Computed values

At the GGA-PBEsol level, HfWC$_{2}$ in R-3m, no. 166 shows a mean density of states in a window of roughly ±0.2 eV centred on E$_{F}$ of 0.283 states/eV per atom and a ⟨v$_{F}$⟩ of 6.036 10⁵ m/s.

At the DFT-LDA level, Hf$_{3}$RuN$_{4}$ in R-3m, no. 166 (using the Hf$_{3}$NbN$_{4}$ cell parameters) shows a mean density of states in a window of roughly ±0.2 eV centred on E$_{F}$ of 0.225 states/eV per atom.